Computed values

Crystal & Case & Theory & Remark & Result \\
\hline
the reaction RuCp2* + H* → Ru(Cp)* + CpH* on Al-terminated RuAl(100) & - & rev-vdW-DF2 & this method puts whole depositions too far uphill & reaction energy for separately adsorbed reactants and products -1.95 eV \\
B1 magnesium monoxide & Fe atom occupying a Mg lattice site, q = +1, S = 5/2, without phonon–carrier scattering, n$_{def}$ = 1×10²⁰ cm⁻³ & r2SCAN + T-matrix and Boltzmann transport & this method missed its lab check on dopants that give free carriers; the defect's scattering is probably a little low; leaves out scattering by the defect's spin or reorientation & lattice thermal conductivity κ$_L$ at 300 K including only the force-constant perturbation of the defect 50.8 W m-1 K-1 \\